formula, symmetry, functional, result
Y4GaBi, C2/c, r2SCAN, volume 28.8 Å³ per atom
C13H14N2O6S, P-1, r²SCAN+rVV10, electron mass (at 6° from c) 3.3 m_e; electron mass (at 18° from [1−10]) 11 m_e; electron mass (at 12° from [110]) 32 m_e
Sc4SiPTe2, P2/m, r2SCAN, resistivity times mean free path along worst axis 40.0 ×10⁻¹⁶ Ω m²
LiTlSe2, I-42d, r²SCAN+rVV10, nearest neighbours (Li–Se) 2.52 Å; nearest neighbours (Tl–Se) 2.66 Å
Ga3Pt4Ba2Sb, P-4m2, r2SCAN, states at Fermi level with spin-orbit coupling 0.38 per eV per atom
Cu3Te2O6I2, C2/m, r²SCAN+rVV10, electron effective mass 1.50 electron masses
PuLa3O6, R-3, r²SCAN+U, "sizes of spin moments (with spin-orbit coupling, Pu) 4.23 μB; net spin moment (with spin-orbit coupling) 4.86 μB per formula unit"
Zn4Cu5Sr2, Fmmm, r2SCAN, interband ε2 (3 eV) 5.6; interband ε2 (5 eV) 4.4
RuOsTe4, P2/m, r2SCAN, formation energy -0.27 eV per atom
GaH2P3O10, P2_1/c, r²SCAN with spin–orbit coupling, r2SCAN gap with the coupling 6.13 eV
Pu2TlCs3Cl9, C2/m, r²SCAN+U, "sizes of spin moments (with spin-orbit coupling, Pu) 4.91 μB; net spin moment (with spin-orbit coupling) 10.71 μB per formula unit"
NpUSbN2, I4mm, r2SCAN, mean Bader basin volume (U) 18.6 Å³; mean Bader basin volume (Np) 18.9 Å³; mean Bader basin volume (Sb) 34.2 Å³; mean Bader basin volume (N) 11.8 Å³